Calculated properties

* Ta(CH2)(CH3) adsorbate on an ε-TaN(10-11) slab with N termination: rev-vdW-DF2 (remark: some starts fell apart, so it may be short-lived) d(Ta_ads–N_surf), shortest 1.99 Å, shortest tantalum-tantalum bond from adsorbate to surface 2.79 Å, d(C_ads–Ta_surf), shortest 2.32 Å, r_max(Ta–C), adsorbate-internal bonds 2.32 Å, r_max(C–H), adsorbate-internal bonds 1.12 Å